β-Si₃N₄(0001) functionalized with NH₂ at 6.0/nm² and NH at 6.0/nm², band of the symmetric N-H stretch of weakly hydrogen-bonded NH2 bonded to Si (one mode per cell) at the reacting site after the step N-H* + RuCp2 → N-Ru(C5H5)* + CpH, A_cell = 1.5 nm² by r2SCAN+rVV10 (remark: such values missed their lab check in r2SCAN+rVV10; the product may have lower forms; rough for a hydrogen-bonded group) -> fundamental frequency in the Morse oscillator model 3287 cm⁻¹
a-InGaZnO₄ with 6.9 surface OH sites per nm², band of the N-H stretch of hydrogen-bonded NH bonded to C and Si (one mode per cell) at the reacting site before the step O-SiH2(NHtBu)* + H2O → O-SiH2(OH)* + tBuNH2 (earlier: SiH2(NHtBu)2 binds at O-H and loses NHtBu as tBuNH2), A_cell = 1.2 nm² by r2SCAN+rVV10 (remark: such values missed their lab check in r2SCAN+rVV10; one small patch, and a learned potential made the glass; rough for a hydrogen-bonded group) -> fundamental frequency in the Morse oscillator model 3138 cm⁻¹